Simulation summary

WMo2VS8 (Pmm2) (-2.25% biaxial strain in the (100) plane, other dimensions held) was studied in PBE, where its density of states within about 0.4 eV of the Fermi energy equals 0.243 states/eV per atom.